DFT results

Calculations on P-6m2 ZrTe(10-10) on Fm-3m TiC(100) with r2SCAN+rVV10 yield a work of separation of 0.426 J/m², a shortest distance across of 3.12 Å and a contact potential of 0.00561 eV.